Calculated properties

crystal & symmetry & system & expt. & functional & result \\
\hline
AuGaAl & #119 & ε_biaxial = +4.5%, strain plane (001) & - & PBEsol & a 4.450 Å; lattice parameter c 5.689 Å \\
GeSb₂Te₄ & #160 & - & GeSb2Te4 (stable, layered, R-3m): density 6.467 g/cm³ (calculated from lattice parameters) & rev-vdW-DF2 & a 4.282 Å; lattice parameter c 41.26 Å; crystallographic density D_x 6.285 g/cc; mean nearest-neighbour (NN) spacing 2.992 Å; avg. interlayer spacing 13.75 Å \\